amorphous indium gallium zinc oxide with an atomic ratio of In:Ga:Zn = 1:4:1, Ga atom (bonded to 6 O; 3.71 Å from the defect) at interstitial H (charge -1; as H on metal; nearest metals Ga at 1.6 Å, Ga at 2.9 Å, Ga at 3.1 Å, In at 3.2 Å and In at 3.2 Å) by HSE06 on r2SCAN geometries (remark: such values missed their lab check; a learned potential made the glass; usually not the lowest form at this charge; includes a lasting rearrangement of the glass) → ⁷¹Ga quadrupole coupling C_Q (eQV_zz/h) -20.6 MHz
amorphous indium gallium zinc oxide with an atomic ratio of In:Ga:Zn = 4:1:1, Ga atom (bonded to 5 O; 2.77 Å from the defect) at interstitial H (charge -1; as a hydroxyl; nearest metals Ga at 2.5 Å, In at 2.6 Å, In at 2.7 Å, Ga at 2.8 Å and In at 3.1 Å) by HSE06 on r2SCAN geometries (remark: such values missed their lab check; a learned potential made the glass; metals trap two of the electrons, and in HSE06 such forms are almost never as stable as charge +1; includes a lasting rearrangement of the glass) → ⁷¹Ga quadrupole coupling C_Q (eQV_zz/h) 27.6 MHz
underdense amorphous InGaZnO$_4$ of density 5.53 g/cm³, Ga atom (bonded to 4 O; 2.65 Å from the defect) at interstitial H (charge -1; as H on metal; nearest metals Zn at 1.8 Å, In at 1.9 Å, Ga at 2.6 Å, Zn at 2.7 Å and Ga at 3.4 Å) by HSE06 on r2SCAN geometries (remark: such values missed their lab check; a learned potential made the glass; usually not the lowest form at this charge) → ⁷¹Ga quadrupole coupling C_Q (eQV_zz/h) -24.2 MHz
amorphous ternary oxide containing gallium and zinc in a mole ratio of 5 to 1, Ga atom (bonded to 5 O at 1.90 to 1.99 Å) (the lower in coupling of 2 such), defect-free, melt-quenched sample 2 by HSE06 on r2SCAN geometries (remark: such values missed their lab check; a learned potential made the glass) → ⁷¹Ga quadrupole coupling C_Q (eQV_zz/h) -14.7 MHz
amorphous indium gallium zinc oxide with an atomic ratio of In:Ga:Zn = 1:2:1, Ga atom (bonded to 4 O and 1 H; to 5 O without the defect; 1.98 Å from the defect) at an O vacancy holding one H (charge -1; as H on metal; the missing O was bonded to 3 Ga; nearest metals Ga at 1.4 Å, Zn at 2.0 Å, Ga at 2.3 Å, Zn at 3.0 Å and Ga at 3.2 Å) by LAK on r2SCAN geometries (remark: such values missed their lab check; a learned potential made the glass; metals trap two of the electrons, and in HSE06 such forms are almost never as stable as charge +1) → ⁷¹Ga quadrupole coupling C_Q (eQV_zz/h) -20.7 MHz
amorphous indium gallium zinc oxide with an atomic ratio of In:Ga:Zn = 2:2:1, Ga atom (bonded to 5 O; 3.66 Å from the defect) at interstitial H (charge +1; as a hydroxyl; nearest metals Ga at 2.4 Å, In at 2.5 Å, Ga at 2.5 Å, Zn at 2.6 Å and Ga at 2.9 Å) by LAK on r2SCAN geometries (remark: such values missed their lab check; a learned potential made the glass) → ⁷¹Ga quadrupole coupling C_Q (eQV_zz/h) -8.4 MHz
amorphous ternary oxide containing indium and gallium in a mole ratio of 1 to 1, Ga atom (bonded to 4 O; 2.46 Å from the defect) at interstitial H (charge -1; as a hydroxyl; nearest metals Ga at 2.4 Å, Ga at 2.5 Å, Ga at 2.5 Å, Ga at 2.8 Å and In at 2.9 Å) by LAK on r2SCAN geometries (remark: such values missed their lab check; a learned potential made the glass; it may ionize in a larger cell; metals trap two of the electrons, and in HSE06 such forms are almost never as stable as charge +1; includes a lasting rearrangement of the glass) → ⁷¹Ga quadrupole coupling C_Q (eQV_zz/h) 16.7 MHz
amorphous indium gallium zinc oxide with an atomic ratio of In:Ga:Zn = 1:1:2, Ga atom (bonded to 4 O; 3.60 Å from the defect) at an O vacancy holding one H (charge +1; as H on metal; the missing O was bonded to 1 In, 1 Ga and 2 Zn; nearest metals Zn at 1.9 Å, Zn at 1.9 Å, In at 2.3 Å, Ga at 2.9 Å and Ga at 3.6 Å) by r2SCAN (remark: such values missed their lab check; a learned potential made the glass) → ⁷¹Ga quadrupole coupling C_Q (eQV_zz/h) -18.0 MHz, quadrupolar asymmetry 0.59
amorphous ternary oxide containing gallium and zinc in a mole ratio of 2 to 1, Ga atom (bonded to 5 O; 2.37 Å from the defect) at interstitial H (charge -1; as a hydroxyl; nearest metals Ga at 2.4 Å, Ga at 2.4 Å, Ga at 2.5 Å, Ga at 2.5 Å and Ga at 2.6 Å) by r2SCAN (remark: such values missed their lab check; a learned potential made the glass; metals trap two of the electrons, and in HSE06 such forms are almost never as stable as charge +1) → ⁷¹Ga quadrupole coupling C_Q (eQV_zz/h) -11.0 MHz, quadrupolar asymmetry 0.04
amorphous Ga2O3, Ga atom (bonded to 6 O; to 5 O without the defect; 3.78 Å from the defect) at an O vacancy holding two H (charge 0; as two H on metals; the missing O was bonded to 3 Ga; nearest metals Ga at 1.7 Å, Ga at 1.9 Å, Ga at 2.1 Å, Ga at 2.9 Å and Ga at 3.2 Å) by HSE06 on r2SCAN geometries (remark: such values missed their lab check; a learned potential made the glass) → ⁷¹Ga quadrupole coupling C_Q (eQV_zz/h) 22.5 MHz
amorphous indium gallium zinc oxide with an atomic ratio of In:Ga:Zn = 1:3:2, Ga atom (bonded to 4 O at 1.79 to 1.89 Å), defect-free, melt-quenched sample 2 by r2SCAN (remark: such values missed their lab check; a learned potential made the glass) → ⁷¹Ga quadrupole coupling C_Q (eQV_zz/h) -17.0 MHz, quadrupolar asymmetry 0.57
amorphous In-Ga-Zn oxide (In:Ga:Zn = 4:2:3), Ga atom (bonded to 4 O; 2.91 Å from the defect) at an O vacancy holding one H (charge +1; as H on metal; the missing O was bonded to 1 In, 1 Ga and 2 Zn; nearest metals Zn at 1.8 Å, Zn at 2.1 Å, In at 2.5 Å, Ga at 2.9 Å and Zn at 3.4 Å) by HSE06 on r2SCAN geometries (remark: such values missed their lab check; a learned potential made the glass) → ⁷¹Ga quadrupole coupling C_Q (eQV_zz/h) 20.1 MHz